Computed values

formula	case	functional	remark	quadrupole coupling eQVzz/h of ²⁷Al [MHz]	net spin on the atom (in its Voronoi cell) [electrons]
AlN	hafnium incorporated on the aluminum sublattice adjacent to hafnium incorporated on the aluminum sublattice (HfAl–HfAl), charge 0, spin 1, about Cs symmetry, nucleus: Al with 4 N at 1.85 to 1.90 Å, 3.03 Å from the atom with the most spin	r2SCAN on HSE06 geometries	the ground state is unsure	-3.33	0.039
α-Al₂O₃	germanium incorporated on the aluminum sublattice adjacent to carbon incorporated on the aluminum sublattice (GeAl–CAl), charge +1, spin 1/2, about C3 symmetry, nucleus: Al with 6 O at 1.84 to 1.97 Å, 2.84 Å from the atom with the most spin, mean of 3 alike	PBEsol on HSE06 geometries	-	5.52	0.002